Simulation summary

Q: What does HSE06-D3(BJ)//r2SCAN+rVV10 give for the etch step (*O)3Si(OH) + HF(g) + H2O(g) → (*O)3SiF + H2O(g) + H2O(g) (HF replacing OH, with H2O as the proton's relay) on amorphous SiO2 with 1.4 free OH per nm² (at the Si that starts bonded to O at 1.62, O at 1.64, O at 1.64 and O at 1.66 Å, whose 1.62 Å bond breaks, 1.45 nm² cell) (remark: not checked against measurements; a lower adsorbed state, with the proton already passed, may exist; one patch of a glass that a learned potential made; one site of one small amorphous model; the surface is metastable, as it has a lower form)?
A: The combined adsorption energy E_ads of both molecules in the pre-reaction complex (negative if favourable) is -0.99 eV.